{"compound": "PbMg4S3Se2", "space_group": "I4mm", "method": "PET-OMAD-S (machine-learned potential)", "softest optical mode frequency at q = 0 (negative if unstable) [1/cm]": 22.21}